Crystal; Space group; Case; Functional; EA [eV]
GaAl2AsSb2; I-4m2; (100) surface, 6.4 Å film; r2SCAN+D3(BJ)-ATM; 4.82